Computed values

Task: estimate the DFT-HSE06 result for NiGeAs4 (P2_1/c, no. 14).
Answer: calculated energy band gap 0.00 eV

Q: What does DFT-HSE06 give for RbZnNpTe3 (Cmcm, no. 63)?
A: The calculated energy band gap is 1.46 eV.

Q: What does DFT-HSE06 give for Na2Tl3AgCl6 (C2/m)?
A: The calculated energy band gap is 3.50 eV.

Task: estimate the r²SCAN+U result for Fr2NaUCl6 (Fm-3m).
Answer: calculated energy band gap 2.43 eV

Q: What does DFT-HSE06 give for CuAuTe4 (P2/c, no. 13)?
A: The calculated energy band gap is 0.00 eV.

Task: estimate the DFT-HSE06 result for Pb2YSbO6 (Fm-3m, no. 225).
Answer: calculated energy band gap 3.61 eV

Task: estimate the DFT-HSE06 result for Tl3Sm2DyS6 (C2/m, no. 12) (remark: 4f levels left out).
Answer: calculated energy band gap 2.22 eV

Q: What does DFT-HSE06 give for Pb5(PO4)3I (P63/m)?
A: The calculated energy band gap is 3.17 eV.